{"compound": "Ta₂Ru", "space_group": "C2/m", "system": "uniaxial [100] strain of -2.4%", "method": "r2SCAN", "longest distance from Ru to its first shell of neighbours [Å]": 3.300, "mean transverse strain [%]": 0.775}